- 2×1-reconstructed Si(001), otherwise Cl-terminated, reaction H* + H* → H2(g) (recombinative desorption) at the two atoms of one dimer (Si-H and Ge-H), periodic surface cell, 2.36 nm²: transition-state theory on HSE06-D3(BJ)//r2SCAN+rVV10 (remark: r2SCAN+rVV10 missed its lab check on barriers; a higher saddle may lie on the way; other bonds change too; the surface rearranged as it relaxed) log₁₀ of the first-order rate constant for barrier crossing at 400 °C, in s⁻¹ -2.8, log₁₀ of the first-order rate constant for barrier crossing at 600 °C, in s⁻¹ 0.9, log₁₀ of the first-order rate constant for barrier crossing at 800 °C, in s⁻¹ 3.3, log₁₀ of the first-order rate constant for barrier crossing at 1000 °C, in s⁻¹ 4.9
- electron-attachment-induced fragmentation of vapor-phase CuHCl into CuCl⁻ and neutral H: PBE0-D3(BJ)//ωB97X-D3(BJ) (remark: not checked against measurements) 0 K thermochemical limit for the reaction 0.08 eV
- gaseous TaF4(NH2)⁺, doublet, cation of: amidotetrafluorotantalum: ωB97X-D3(BJ) Ta–F interatomic distance (central atom to ligand) 1.824 angstrom, distance between Ta and N 2.302 angstrom, narrowest F–Ta–F angle 99 deg, widest F–Ta–F angle 119 deg, smallest fluorine–tantalum–nitrogen angle 81 deg, max. bond angle F-Ta-N 179 deg
- Si vacancy near the interface of SiO2 on 4H-SiC(11-20), 0.7 Å into the 4H-SiC from interface 2, at a site bonded to 3 C + 1 O: HSE06 (remark: one site in one model; the defect moves or rebonds away from this site) total spin magnetization in charge state 0 0.00 Bohr magnetons, shortest distance between neighboring atoms across the vacancy, O-C, charge state 0 1.34 angstrom